compound & space group & case & method & remark & result \\
\hline
B2 NiAl & Pm-3m & Sb on Al's site & DFT-PBEsol & not checked against measurements & change in formation energy at a hydrostatic volume change of -1.5% 127 meV; change in formation energy at a hydrostatic volume change of +1.5% -122 meV; change in formation energy at -2% biaxial strain in the (001) plane 122 meV; change in formation energy at +2% biaxial strain in the (001) plane -113 meV; change in formation energy at -1% strain under uniaxial stress along [100] 16 meV; change in formation energy at +1% strain under uniaxial stress along [100] -18 meV \\
C11b MoSi2 & - & phosphorus substitutional on silicon & DFT-PBEsol & not checked against measurements & change in formation energy at a hydrostatic volume change of -1.5% -16 meV; change in formation energy at a hydrostatic volume change of +1.5% 15 meV; change in formation energy at -2% biaxial strain in the (001) plane 40 meV; change in formation energy at +2% biaxial strain in the (001) plane -46 meV; change in formation energy at -1% strain under uniaxial stress along [100] 4 meV; change in formation energy at +1% strain under uniaxial stress along [100] -11 meV \\
wurtzite ZnO & P63mc & F on O's site next to a vacancy of Zn, in its lowest form at each charge & DFT-HSE06 & not checked against measurements & change in formation energy at a hydrostatic volume change of -1.5% (charge -1, Fermi level at the valence band top) 40 meV; change in formation energy at a hydrostatic volume change of +1.5% (charge -1, Fermi level at the valence band top) -56 meV; change in formation energy at -2% biaxial strain in the (001) plane (charge -1, Fermi level at the valence band top) 34 meV; change in formation energy at +2% biaxial strain in the (001) plane (charge -1, Fermi level at the valence band top) -136 meV; change in formation energy at -1% strain under uniaxial stress along [100] in the most favourable orientation (charge -1, Fermi level at the valence band top) -13 meV; change in formation energy at +1% strain under uniaxial stress along [100] in the most favourable orientation (charge -1, Fermi level at the valence band top) -34 meV \\
monoclinic ZrO2 & P21/c & interstitial C, in its lowest form at each charge & DFT-HSE06 & not checked against measurements & change in formation energy at a hydrostatic volume change of -1.5% (charge +2, Fermi level at the valence band top) 97 meV; change in formation energy at a hydrostatic volume change of +1.5% (charge +2, Fermi level at the valence band top) -128 meV; change in formation energy at -2% biaxial strain in the (001) plane (charge +2, Fermi level at the valence band top) 172 meV; change in formation energy at +2% biaxial strain in the (001) plane (charge +2, Fermi level at the valence band top) -242 meV; change in formation energy at -1% strain under uniaxial stress along [100] (charge +2, Fermi level at the valence band top) -10 meV; change in formation energy at +1% strain under uniaxial stress along [100] (charge +2, Fermi level at the valence band top) 1 meV \\
fluorite-type CoSi2 & - & vanadium substitutional on cobalt & DFT-PBEsol & not checked against measurements & change in formation energy at a hydrostatic volume change of -1.5% 126 meV; change in formation energy at a hydrostatic volume change of +1.5% -125 meV; change in formation energy at -2% biaxial strain in the (001) plane in the most favourable orientation -80 meV; change in formation energy at +2% biaxial strain in the (001) plane in the most favourable orientation -501 meV; change in formation energy at -1% strain under uniaxial stress along [100] in the most favourable orientation -105 meV; change in formation energy at +1% strain under uniaxial stress along [100] in the most favourable orientation -82 meV \\
hexagonal La2O3 & - & native oxygen interstitial neighboring an aluminum substitutional on lanthanum, ground-state configuration in each charge state & DFT-HSE06 & the supercell may bias an open shell's anisotropy; not checked against measurements & change in formation energy at a hydrostatic volume change of -1.5% (charge +1, Fermi level at the valence band top) 29 meV; change in formation energy at a hydrostatic volume change of +1.5% (charge +1, Fermi level at the valence band top) -53 meV; change in formation energy at -2% biaxial strain in the (001) plane (charge +1, Fermi level at the valence band top) -392 meV; change in formation energy at -1% strain under uniaxial stress along [100] in the most favourable orientation (charge +1, Fermi level at the valence band top) -42 meV; change in formation energy at +1% strain under uniaxial stress along [100] in the most favourable orientation (charge +1, Fermi level at the valence band top) -38 meV \\
Ir & - & silver at a substitutional site & DFT-PBEsol & this method missed its lab check & change in formation energy at a hydrostatic volume change of -1.5% 72 meV; change in formation energy at a hydrostatic volume change of +1.5% -76 meV; change in formation energy at -2% biaxial strain in the (111) plane 111 meV; change in formation energy at +2% biaxial strain in the (111) plane -179 meV; change in formation energy at -1% strain under uniaxial stress along [100] 18 meV; change in formation energy at +1% strain under uniaxial stress along [100] -25 meV \\
zincblende SiC & - & ruthenium substitutional on silicon, ground-state configuration in each charge state & DFT-HSE06 & not checked against measurements & change in formation energy at a hydrostatic volume change of -1.5% (charge 0) 115 meV; change in formation energy at a hydrostatic volume change of +1.5% (charge 0) -110 meV; change in formation energy at -2% biaxial strain in the (001) plane in the most favourable orientation (charge 0) 195 meV; change in formation energy at +2% biaxial strain in the (001) plane in the most favourable orientation (charge 0) -200 meV; change in formation energy at -1% strain under uniaxial stress along [110] in the most favourable orientation (charge 0) 51 meV; change in formation energy at +1% strain under uniaxial stress along [110] in the most favourable orientation (charge 0) -54 meV \\
cubic Y2O3 & Ia-3 & F on O's site, in its lowest form at each charge & DFT-HSE06 & not checked against measurements & change in formation energy at a hydrostatic volume change of -1.5% (charge +1, Fermi level at the valence band top) 15 meV; change in formation energy at a hydrostatic volume change of +1.5% (charge +1, Fermi level at the valence band top) -17 meV; change in formation energy at -2% biaxial strain in the (001) plane in the most favourable orientation (charge +1, Fermi level at the valence band top) 28 meV; change in formation energy at +2% biaxial strain in the (001) plane in the most favourable orientation (charge +1, Fermi level at the valence band top) 16 meV; change in formation energy at -1% strain under uniaxial stress along [110] in the most favourable orientation (charge +1, Fermi level at the valence band top) -1 meV; change in formation energy at +1% strain under uniaxial stress along [110] in the most favourable orientation (charge +1, Fermi level at the valence band top) -1 meV \\
Au & - & niobium at a substitutional site & DFT-PBEsol & this method missed its lab check & change in formation energy at a hydrostatic volume change of -1.5% 11 meV; change in formation energy at a hydrostatic volume change of +1.5% -10 meV; change in formation energy at -2% biaxial strain in the (111) plane -57 meV; change in formation energy at +2% biaxial strain in the (111) plane -61 meV; change in formation energy at -1% strain under uniaxial stress along [100] -4 meV; change in formation energy at +1% strain under uniaxial stress along [100] -6 meV \\
alpha-Al2O3 & - & arsenic substitutional on oxygen, ground-state configuration in each charge state & DFT-HSE06 & not checked against measurements & change in formation energy at a hydrostatic volume change of -1.5% (charge +1, Fermi level at the valence band top) 471 meV; change in formation energy at a hydrostatic volume change of +1.5% (charge +1, Fermi level at the valence band top) -465 meV; change in formation energy at -2% biaxial strain in the (001) plane (charge +1, Fermi level at the valence band top) 1231 meV; change in formation energy at +2% biaxial strain in the (001) plane (charge +1, Fermi level at the valence band top) -995 meV; change in formation energy at -1% strain under uniaxial stress along [100] in the most favourable orientation (charge +1, Fermi level at the valence band top) 125 meV; change in formation energy at +1% strain under uniaxial stress along [100] in the most favourable orientation (charge +1, Fermi level at the valence band top) -222 meV \\
diamond-cubic Ge & Fd-3m & interstitial Ge, in its lowest form at each charge & DFT-HSE06 & - & change in formation energy at a hydrostatic volume change of -1.5% (charge +2, Fermi level at the valence band top) 168 meV; change in formation energy at a hydrostatic volume change of +1.5% (charge +2, Fermi level at the valence band top) -161 meV; change in formation energy at -2% biaxial strain in the (001) plane in the most favourable orientation (charge +2, Fermi level at the valence band top) 490 meV; change in formation energy at +2% biaxial strain in the (001) plane in the most favourable orientation (charge +2, Fermi level at the valence band top) 74 meV; change in formation energy at -1% strain under uniaxial stress along [110] in the most favourable orientation (charge +2, Fermi level at the valence band top) 205 meV; change in formation energy at +1% strain under uniaxial stress along [110] in the most favourable orientation (charge +2, Fermi level at the valence band top) 17 meV \\
Mo & Im-3m & P on Mo's site & DFT-PBEsol & this method missed its lab check & change in formation energy at a hydrostatic volume change of -1.5% -122 meV; change in formation energy at a hydrostatic volume change of +1.5% 112 meV; change in formation energy at -2% biaxial strain in the (110) plane -221 meV; change in formation energy at +2% biaxial strain in the (110) plane 121 meV; change in formation energy at -1% strain under uniaxial stress along [100] -47 meV; change in formation energy at +1% strain under uniaxial stress along [100] 30 meV \\
alpha-quartz SiO2 & P3221 & interstitial Li, in its lowest form at each charge & DFT-HSE06 & not checked against measurements & change in formation energy at a hydrostatic volume change of -1.5% (charge +1, Fermi level at the valence band top) 12 meV; change in formation energy at a hydrostatic volume change of +1.5% (charge +1, Fermi level at the valence band top) -7 meV; change in formation energy at -2% biaxial strain in the (001) plane (charge +1, Fermi level at the valence band top) 46 meV; change in formation energy at +2% biaxial strain in the (001) plane (charge +1, Fermi level at the valence band top) -18 meV; change in formation energy at -1% strain under uniaxial stress along [100] in the most favourable orientation (charge +1, Fermi level at the valence band top) 7 meV; change in formation energy at +1% strain under uniaxial stress along [100] in the most favourable orientation (charge +1, Fermi level at the valence band top) -4 meV \\
GaN & - & hydrogen interstitial defect neighboring a phosphorus substitutional on nitrogen, ground-state configuration in each charge state & DFT-HSE06 & not checked against measurements & change in formation energy at a hydrostatic volume change of -1.5% (charge +1, Fermi level at the valence band top) 385 meV; change in formation energy at a hydrostatic volume change of +1.5% (charge +1, Fermi level at the valence band top) -377 meV; change in formation energy at -2% biaxial strain in the (001) plane (charge +1, Fermi level at the valence band top) 785 meV; change in formation energy at +2% biaxial strain in the (001) plane (charge +1, Fermi level at the valence band top) -605 meV; change in formation energy at -1% strain under uniaxial stress along [100] in the most favourable orientation (charge +1, Fermi level at the valence band top) 166 meV; change in formation energy at +1% strain under uniaxial stress along [100] in the most favourable orientation (charge +1, Fermi level at the valence band top) -96 meV \\
hcp Co & P63/mmc & S on Co's site & RPBE & this method missed its lab check & change in formation energy at a hydrostatic volume change of -1.5% 22 meV; change in formation energy at a hydrostatic volume change of +1.5% -27 meV; change in formation energy at -2% biaxial strain in the (001) plane 39 meV; change in formation energy at +2% biaxial strain in the (001) plane -110 meV; change in formation energy at -1% strain under uniaxial stress along [100] 6 meV; change in formation energy at +1% strain under uniaxial stress along [100] -14 meV \\
cubic CaF2 & Fm-3m, No. 225 & native fluorine interstitial, ground-state configuration in each charge state & DFT-HSE06 & not checked against measurements & change in formation energy at a hydrostatic volume change of -1.5% (charge -1, Fermi level at the valence band top) 76 meV; change in formation energy at a hydrostatic volume change of +1.5% (charge -1, Fermi level at the valence band top) -74 meV; change in formation energy at -2% biaxial strain in the (001) plane in the most favourable orientation (charge -1, Fermi level at the valence band top) 69 meV; change in formation energy at +2% biaxial strain in the (001) plane in the most favourable orientation (charge -1, Fermi level at the valence band top) -269 meV; change in formation energy at -1% strain under uniaxial stress along [110] in the most favourable orientation (charge -1, Fermi level at the valence band top) 13 meV; change in formation energy at +1% strain under uniaxial stress along [110] in the most favourable orientation (charge -1, Fermi level at the valence band top) -33 meV \\
cubic diamond (C) & - & aluminum-vacancy complex, ground-state configuration in each charge state & DFT-HSE06 & - & change in formation energy at a hydrostatic volume change of -1.5% (charge -2, Fermi level at the valence band top) 218 meV; change in formation energy at a hydrostatic volume change of +1.5% (charge -2, Fermi level at the valence band top) -222 meV; change in formation energy at -2% biaxial strain in the (001) plane in the most favourable orientation (charge -2, Fermi level at the valence band top) 87 meV; change in formation energy at +2% biaxial strain in the (001) plane in the most favourable orientation (charge -2, Fermi level at the valence band top) -1130 meV; change in formation energy at -1% strain under uniaxial stress along [110] in the most favourable orientation (charge -2, Fermi level at the valence band top) -117 meV; change in formation energy at +1% strain under uniaxial stress along [110] in the most favourable orientation (charge -2, Fermi level at the valence band top) -429 meV \\
o-HfO2 & Pca2_1, No. 29 & carbon substitutional on oxygen neighboring a carbon substitutional on oxygen, ground-state configuration in each charge state & DFT-HSE06 & not checked against measurements & change in formation energy at a hydrostatic volume change of -1.5% (charge 0) 142 meV; change in formation energy at a hydrostatic volume change of +1.5% (charge 0) -143 meV; change in formation energy at -2% biaxial strain in the (001) plane (charge 0) 700 meV; change in formation energy at +2% biaxial strain in the (001) plane (charge 0) -707 meV; change in formation energy at -1% strain under uniaxial stress along [100] (charge 0) 136 meV; change in formation energy at +1% strain under uniaxial stress along [100] (charge 0) -143 meV \\
anatase TiO2 & I4_1/amd, No. 141 & iron substitutional on titanium, ground-state configuration in each charge state & DFT-HSE06 & the supercell may bias an open shell's anisotropy; a charge isn't stable at this strain; not checked against measurements & change in formation energy at a hydrostatic volume change of -1.5% (charge -2, Fermi level at the valence band top) 99 meV \\
bixbyite In2O3 & Ia-3 & F on O's site next to N on O's site, in its lowest form at each charge & DFT-HSE06 & the pair may not be bound; not checked against measurements & change in formation energy at a hydrostatic volume change of -1.5% (charge +2, Fermi level at the valence band top) 86 meV; change in formation energy at a hydrostatic volume change of +1.5% (charge +2, Fermi level at the valence band top) -86 meV; change in formation energy at -2% biaxial strain in the (001) plane in the most favourable orientation (charge +2, Fermi level at the valence band top) -73 meV; change in formation energy at +2% biaxial strain in the (001) plane in the most favourable orientation (charge +2, Fermi level at the valence band top) -201 meV; change in formation energy at -1% strain under uniaxial stress along [110] in the most favourable orientation (charge +2, Fermi level at the valence band top) -42 meV; change in formation energy at +1% strain under uniaxial stress along [110] in the most favourable orientation (charge +2, Fermi level at the valence band top) -67 meV \\
Rh & - & aluminum at a substitutional site & DFT-PBEsol & this method missed its lab check & change in formation energy at a hydrostatic volume change of -1.5% -2 meV; change in formation energy at a hydrostatic volume change of +1.5% -2 meV; change in formation energy at -2% biaxial strain in the (111) plane -24 meV; change in formation energy at +2% biaxial strain in the (111) plane -22 meV; change in formation energy at -1% strain under uniaxial stress along [100] -3 meV; change in formation energy at +1% strain under uniaxial stress along [100] -3 meV \\
Si & - & platinum-vacancy complex, ground-state configuration in each charge state & DFT-HSE06 & - & change in formation energy at a hydrostatic volume change of -1.5% (charge -2, Fermi level at the valence band top) -391 meV; change in formation energy at a hydrostatic volume change of +1.5% (charge -2, Fermi level at the valence band top) 370 meV; change in formation energy at -2% biaxial strain in the (001) plane in the most favourable orientation (charge -2, Fermi level at the valence band top) -871 meV; change in formation energy at +2% biaxial strain in the (001) plane in the most favourable orientation (charge -2, Fermi level at the valence band top) 260 meV; change in formation energy at -1% strain under uniaxial stress along [110] in the most favourable orientation (charge -2, Fermi level at the valence band top) -377 meV; change in formation energy at +1% strain under uniaxial stress along [110] in the most favourable orientation (charge -2, Fermi level at the valence band top) -11 meV \\
monoclinic InGaZnO4 & P2/m, No. 10 & zinc on the gallium site, cation-ordered phase, lowest-total-energy configuration at each defect charge & DFT-HSE06 & the supercell may bias an open shell's anisotropy; not checked against measurements & change in formation energy at a hydrostatic volume change of -1.5% (charge +1, Fermi level at the valence band top) 107 meV; change in formation energy at a hydrostatic volume change of +1.5% (charge +1, Fermi level at the valence band top) -114 meV; change in formation energy at -2% biaxial strain in the (001) plane (charge +1, Fermi level at the valence band top) 67 meV; change in formation energy at +2% biaxial strain in the (001) plane (charge +1, Fermi level at the valence band top) -47 meV; change in formation energy at -1% strain under uniaxial stress along [100] (charge +1, Fermi level at the valence band top) -1 meV; change in formation energy at +1% strain under uniaxial stress along [100] (charge +1, Fermi level at the valence band top) 0 meV \\